O3 on fluorinated α-Al2O3(0001) with 15.3 bridging F/nm², adsorbed without dissociation, 0.73/nm²
functional: r2SCAN+rVV10
shortest nonbonded O···F distance between adsorbate O and surface F: 2.89 angstrom
largest change in O–O bond distance upon adsorption: 0.001 angstrom